Calculated properties

compound; space group; system; functional; remark; result; observed
Li2HgI4; P-42m; -; DFT (PBEsol); -; long-wavelength refractive index n∞ averaged over polarisation directions 2.129; -
CsRbCa2P2; P4mm; -; DFT (PBEsol); -; long-wavelength refractive index n∞ averaged over polarisation directions 2.418; -
ScGa3Al4N8; P3m1; -; DFT (PBEsol); -; "long-wavelength refractive index n∞ averaged over polarisation directions 2.324; birefringence n∥ − n⊥ relative to the optic axis 0.014"; -
SiO2; P6322; [11-20], [1-100] shear strain component = +3.38%; AK13; -; long-wavelength refractive index n∞ averaged over polarisation directions 1.422; unstrained SiO2 (tridymite): refractive index = 1.47 (average)
Cu3TaS3Te; R3m; -; DFT (PBEsol); -; "long-wavelength refractive index n∞ averaged over polarisation directions 2.727; birefringence n∥ − n⊥ relative to the optic axis 0.040"; -
ordered BeSe0.25Te0.75; P-4m2; -; DFT (PBEsol); -; long-wavelength refractive index n∞ averaged over polarisation directions 2.696; -
SrGaAlS4; P4/nbm; -; DFT (PBEsol); -; "long-wavelength refractive index n∞ averaged over polarisation directions 2.283; birefringence n∥ − n⊥ relative to the optic axis 0.203"; -
AuAsO2; P21/m; +1.6% equibiaxial strain in (001); DFT (r2SCAN); -; long-wavelength refractive index n∞ averaged over polarisation directions 2.490; -
RbInO2; R3m; -; DFT (PBEsol); -; "long-wavelength refractive index n∞ averaged over polarisation directions 2.027; birefringence n∥ − n⊥ relative to the optic axis -0.108"; -
CsRbY2Se4; P-6m2; -; DFT (PBEsol); -; "long-wavelength refractive index n∞ averaged over polarisation directions 2.397; birefringence n∥ − n⊥ relative to the optic axis -0.238"; -
Sr4PBiO; I4mm; -; DFT (r2SCAN); -; long-wavelength refractive index n∞ averaged over polarisation directions 2.677; -
LiScSe2; R-3m; -; DFT (PBEsol); -; long-wavelength refractive index n∞ averaged over polarisation directions 2.925; -
double perovskite Ba2MgTeO6; -; -; DFT (PBEsol); -; "long-wavelength refractive index n∞ averaged over polarisation directions 2.024; birefringence n∥ − n⊥ relative to the optic axis 0.000"; -
ordered Ga0.2Al0.8P; I-4m2; -; DFT (PBEsol); -; long-wavelength refractive index n∞ averaged over polarisation directions 2.962; -
SnSiS2Se2; C2; -; DFT (PBEsol); -; long-wavelength refractive index n∞ averaged over polarisation directions 2.599; -
MgZnAl4O8; R3m; -; DFT (PBEsol); -; "long-wavelength refractive index n∞ averaged over polarisation directions 1.831; birefringence n∥ − n⊥ relative to the optic axis 0.004"; -
Zr3Pt4Sb4; I-42m; -; DFT (PBEsol); -; long-wavelength refractive index n∞ averaged over polarisation directions 4.145; -
YAlO3; R32; -; DFT (PBEsol); -; "long-wavelength refractive index n∞ averaged over polarisation directions 1.993; birefringence n∥ − n⊥ relative to the optic axis -0.080"; YAlO3 (Pnma): refractive index = 1.95 (298 K, Ce-activated), size of the birefringence = 0.017 (single crystal, at 589 nm)
Ca2AuO2Cl; R-3m; -; DFT (PBEsol); -; "long-wavelength refractive index n∞ averaged over polarisation directions 2.057; birefringence n∥ − n⊥ relative to the optic axis -0.096"; -
LiZnAsO4; I-4; -; DFT (PBEsol); -; "long-wavelength refractive index n∞ averaged over polarisation directions 1.755; birefringence n∥ − n⊥ relative to the optic axis 0.046"; -
RbAuS2; P4/mbm; -; DFT (PBEsol); -; long-wavelength refractive index n∞ averaged over polarisation directions 2.510; -
NaGaSnO4; I-4; -; DFT (PBEsol); -; "long-wavelength refractive index n∞ averaged over polarisation directions 1.791; birefringence n∥ − n⊥ relative to the optic axis 0.030"; -
RaSnO3; Pm-3m; -; DFT-LDA; doubtful; long-wavelength refractive index n∞ averaged over polarisation directions 2.342; -
Nb2S5; Fdd2; -; DFT (r2SCAN); -; long-wavelength refractive index n∞ averaged over polarisation directions 2.222; -